Computed values

crystal	symmetry	theory	result
CoIrZn	I4mm	r2SCAN	magnetisation 0.72 T; spin polarisation at Fermi level -12 %
CsScGeS4	P21/m	r2SCAN+rVV10	mean electron mass 1.20 m_e